Simulation summary

1. CrFe2I6 (space group C2/m): BEEF-vdW (remark: doubtful: it includes the strain energy of another functional's geometry) formation energy per atom -0.39 eV/atom
2. BiInSb2S6 (space group No. 8): rVV10 cell volume per atom 25.3 Å³/atom
3. Ca2Sn2GeP (space group No. 99): HSE03 mean density of states in a window of roughly ±0.2 eV centred on E_F 0.358 states/eV per atom
4. YSc2In2N5 (space group R-3m), -2.25% biaxial strain in the (0001) plane: r2SCAN energy difference ΔE with respect to the unstrained lattice 18.66 meV atom⁻¹, average in-plane normal stress (+ tensile, − compressive) -10.62 GPa